First-principles data

| crystal | symmetry | theory | result |
|---|---|---|---|
| Fe17Re12 | I-43m | r2SCAN+DMFT at 600 K with a fixed double counting | sensitivity of the electrical resistivity to a factor-of-ten decrease in the assumed scattering rate 4 %; DMFT power factor in the paramagnetic state at 600 K 0.0 μW/(cm K²); κel (DMFT, PM phase, T = 600 K) 11.7 W m-1 K-1 |
| CFe3V3 | Fd-3m | r2SCAN+DMFT at 600 K with a fixed double counting | sensitivity of the electrical resistivity to a factor-of-ten decrease in the assumed scattering rate 38 %; κel (DMFT, PM phase, T = 600 K) 15.3 W m-1 K-1 |